DFT results

Crystal & Space group & System & Method & Remark & Result \\
\hline
USbSe & P4/nmm & - & rVV10 & - & energy of formation -0.9 eV/atom \\
rhombohedral ordered Si$_{0.2}$Ge$_{0.8}$ & R$\bar{3}$m & at 3 GPa & PET-OMat-S (machine-learned potential) & - & volume 22 Å³/atom \\
Sr4TiCoO8 & Cmmm & at 12 GPa & r2SCAN & doubtful: the run may have ended in a false, metastable or unconverged electronic or spin state & density of states within about 0.4 eV of the Fermi level 0.294 states/eV per atom; spin polarisation near the Fermi level -64.91 %; largest spin moment on one atom 0.782 μB \\
Bi2SiN2O2 & P-3m1 & on the lattice of Bi2CN2O2 & HSE06 & - & mean electron mass 0.64 m_e \\
tetragonal FeIr$_{2}$Al$_{4}$ & I4/mmm & - & PBEsol+SOC & - & density of states within about 0.2 eV of the Fermi level 0.301 states/eV per atom \\
rhombohedral CoPdO$_{3}$ & R3c & R3 order with 100% unlike pairs & OFR2 & - & density of states within about 0.4 eV of the Fermi level 0.576 states/eV per atom \\
Cd3Zn3S2Se4 & Cm & - & PBEsol & - & energy of formation -0.6 eV/atom \\
tetragonal CSe$_{2}$ & P4$_{2}$/mnm & at 6 GPa & r2SCAN+rVV10 & without LO-TO splitting & top optical phonon 1303 cm-1 \\